[r2SCAN] Al2GeSn5Ti4 (#8): E_f = -0.25 eV per atom
[SevenNet-0 (machine-learned potential)] InS2Y (#67): E_f = -1.25 eV per atom
[HSE06] AuPSr (#119): E_f = -0.88 eV per atom
[HSE06] CuNZr3 (#63): E_f = -0.91 eV per atom
[PBEsol] La4Ni3PdO10 (P-1) (remark: doubtful): E_f = -2.23 eV per atom
[LDA] AgAu4Pd (#216): E_f = 0.23 eV per atom
[LDA] AgPSeTe (#160) (remark: doubtful: it includes the strain energy of another functional's geometry): E_f = 0.20 eV per atom
[r2SCAN+D3(BJ)] Ga2In4SSe5 (#156): E_f = -0.66 eV per atom
[WC] AgAlTe2 (Amm2) (remark: doubtful: it includes the strain energy of another functional's geometry): E_f = -0.13 eV per atom
[LAK] CdLaPb (#186): E_f = -0.47 eV per atom
[HSE06] Al2HfMgO6 (#146): E_f = -3.23 eV per atom
[PET-MAD-S 1.6 (machine-learned potential)] Rh5Sn3 (#65): E_f = -0.40 eV per atom
[LDA] MoTiSe4 (Cmmm): E_f = -0.62 eV per atom
[r2SCAN] Au4CuZnGa2 (P4/mmm): E_f = -0.10 eV per atom
[SCAN] MoNb6Pd (#65) (remark: doubtful: it includes the strain energy of another functional's geometry): E_f = -0.14 eV per atom
[HSE06] SrCaAu2Si2 (P-3m1) (remark: doubtful: it includes the strain energy of another functional's geometry): E_f = -0.61 eV per atom
[LDA] Al3CeFe2 (#191) (remark: doubtful: it includes the strain energy of another functional's geometry): E_f = -0.31 eV per atom
[PBEsol] Cd2CuInS4 (#8): E_f = -0.55 eV per atom
[SevenNet-l3i5 (machine-learned potential)] TaNiGa (Cmcm): E_f = -0.35 eV per atom
[PBEsol] InAl2GaSb3As (Pm): E_f = -0.11 eV per atom
[r2SCAN] AgCu (#166): E_f = 0.14 eV per atom
[LAK] GeLiLuNi (#216): E_f = -0.51 eV per atom
[MACE-MPA-0 (machine-learned potential)] La2S2Te (#139): E_f = -1.85 eV per atom
[HSE06] Fe2Ir5Si (#55) (remark: not the ground state): E_f = -0.43 eV per atom